Computed values

| Compound | System | Theory | Remark | Result |
|---|---|---|---|---|
| interstitial H in amorphous In-Zn oxide (In:Zn = 5:1) | 174-atom sample no. 6 | HSE06 (relaxed in HSE06) + transition-state theory with r2SCAN prefactors | a learned potential made the glass; the activation energy is too high, to judge by measurements | Arrhenius Ea of defect diffusivity D, charge +1, 100–400 °C 1.30 eV; log10 of the diffusion prefactor in cm²/s (charge +1, 100 to 400 °C) -1.0 |
| V_O in amorphous In-Ga-Zn-O (In:Ga:Zn = 2:1:2 at. ratio) | number of atoms: 161, sample index: 3 | DD-PBE0 + transition-state theory with r2SCAN prefactors | a learned potential made the glass; not checked against measurements | Arrhenius Ea of defect diffusivity D, charge +2, 100–400 °C 1.37 eV; log10 of the diffusion prefactor in cm²/s (charge +2, 100 to 400 °C) -1.7 |